| Formula | Symmetry | System | Functional | Remark | Result | measured |
|---|---|---|---|---|---|---|
| Cs2Hg2Br2I3Cl | Pm | -1.6% uniaxial strain along [001] | r²SCAN | - | electron effective mass m* 0.61 m_e | - |
| CrVO4-type gallium orthophosphate | - | - | DFT-LDA | doubtful: it includes the strain energy of another functional's geometry | formation energy from the elements -2.37 eV per atom | GaPO4 (trigonal, P3121): formation enthalpy = -1413 kJ/mol, or -2.441 eV/atom |
| C₆H₁₂Se₂ | P1̄, triclinic | at 0.5 gigapascals | HSE06+D3 | - | electron effective mass m* 2.53 m_e | - |
| UWN₄ | P4/mmm, tetragonal | ε_biax = +1% in the (001) plane | HSE12 | - | mean atomic volume 10.8 A^3/atom | - |
| TiFe₂Cd | P4/mmm, tetragonal | - | HSE | doubtful | calculated band gap 0.00 eV | - |
| La₂TaNbO₈ | C2, monoclinic | (100) plane strained biaxially by +1.6%, remaining dimensions unchanged | SCAN | - | electron effective mass m* 2.53 m_e | - |
| chromium gallium carbide MAX phase | - | ε_biax = -3% in the (0001) plane | r²SCAN | - | mean atomic volume 10.5 A^3/atom | - |
| MnNi₂Al₃ | P4/mmm, tetragonal | - | HSE | not the ground state; doubtful | mean atomic volume 12.8 A^3/atom | - |
| K2ReF6 | P-3m1 | - | GGA-PBEsol | - | bulk modulus K 30 GPa | - |
| V7Rh | Im-3m | - | r²SCAN | - | Voigt-Reuss-Hill Poisson ratio ν_VRH 0.439 | - |
| Ni₂B₃ | P6₃/mmc, hexagonal | - | HSE | - | lowest optical phonon frequency at Γ (imaginary shown as negative) 138.6 cm^-1 | - |
| Y₈CoAg₂ | C2/m, monoclinic | - | GGA-PBEsol | - | formation energy from the elements -0.13 eV per atom | - |
| Y₃In₄Al₂ | C2/m, monoclinic | - | r²SCAN+SOC | doubtful | N(E) within ~0.2 eV of EF 0.334 states/eV per atom | - |
| Fe₂PtAl₃ | P4/mmm, tetragonal | uniaxially strained by +1% along [100] | GGA-PBEsol | - | net magnetic moment μ 0.09 μ_B/atom | - |
| Al2Ga6P2Sb5As | Cm | - | PET-OMAD-S (machine-learned potential) | - | mean atomic volume 25.6 A^3/atom | - |
| Pb₆SiGeO₂ | P4/mmm, tetragonal | - | HSE | - | lowest optical phonon frequency at Γ (imaginary shown as negative) -86.12 cm^-1 | - |
| Ti₃MoGa₂ | Cmmm, orthorhombic | - | r²SCAN | - | a 4.290 Å; b lattice parameter 12.94 Å; c lattice constant 3.370 Å; ρ 6.728 g/cm3; mean distance to the closest neighbouring atom 2.688 Å | - |
| Hg₅Mg₂Te₇ | R3̄m, rhombohedral | - | r²SCAN | doubtful: the average over energy may be far from the value at the Fermi level itself, and can even change the other way | N(E) within ~0.4 eV of EF 0.416 states/eV per atom | - |
| W₃S₂Se₂Te₂ | P3m1, trigonal | at 1 gigapascals | HSE06+D3 | - | electron effective mass m* 0.53 m_e | - |
| Y₂ScGaN₄ | Pmm2, orthorhombic | - | HSE | - | ρ 5.778 g/cm3; mean distance to the closest neighbouring atom 2.243 Å; a 3.257 Å; b lattice parameter 4.744 Å; c lattice constant 6.482 Å; average Ga-site bond length (6 nearest neighbors) 2.265 Å | - |
| Heusler FeCo₂Ge | Fm3̄m, cubic | - | mBEEF | - | mean atomic volume 11.5 A^3/atom | - |
| CsCrP₂S₇ | C2, monoclinic | - | PBEsol+SOC | - | max. atomic spin moment ms 2.799 Bohr magnetons; largest absolute orbital contribution to an atom's magnetic moment 0.023 Bohr magnetons | - |
| FeNiSn | F4̄3m, cubic | - | PET-OMat-S (machine-learned potential) | - | polycrystalline longitudinal sound velocity 4.455 km/s; transverse elastic wave velocity in the polycrystal 2.037 km/s; Debye temperature derived from elastic moduli 267.4 K | - |
| ordered Ta₁.₅Nb₀.₅Mo | I4/mmm, tetragonal | - | r²SCAN | - | calculated band gap 0.00 eV | - |